[PBEsol ΔSCF on r2SCAN+rVV10 geometries] Ru(0001), with a quarter layer of O in hcp hollows (2×2), Cl atom (in Cl4Mo; bonded to Mo) of reacted MoCl5 (split into Cl4Mo (on Ru) and Cl (on Ru)), coverage 0.99 per nm² (remark: its lab check passed, but had no case like this; other products may be lower): Cl 2p3/2 core-electron binding energy (CEBE) from EF on a scale anchored to one measured line = 197.50 eV
[ωB97M-V//ωB97X-D3(BJ)] gas-phase dissociation InMe2(OAc) → InMe(OAc) + CH3 (remark: not checked against measurements): energy required to break the bond at T = 0 K = 2.82 eV
[DFT (PBEsol)] MoSi2 (I4/mmm), randomly placed interstitial O atoms, 5.8 per 100 lattice sites: minimum interatomic distance r_min for O-O pairs = 2.25 angstrom, d_min(O–Mo) = 2.02 angstrom, d_min(O–Si) = 1.64 angstrom, minimum interatomic distance r_min for Mo-Mo pairs = 2.85 angstrom, d_min(Mo–Si) = 2.41 angstrom, minimum interatomic distance r_min for Si-Si pairs = 2.28 angstrom
[HSE06 ΔSCF on r2SCAN+rVV10 geometries] Ge(100)-p(2×2) (clean, buckled dimers), C atom (in CO; bonded to O, and to Ge of the surface) of reacted Mo(CO)6 (split into C5MoO5 (on Ge) and CO (on Ge)), areal coverage of 0.78 per square nanometer (remark: not checked against measurements; other products may be lower; less sure, as electrons probably drifted into a level that the hole pulls down): core-level C 1s binding-energy shift (relative to C bonded to O and Mo in gaseous hexacarbonylmolybdenum) = -1.75 eV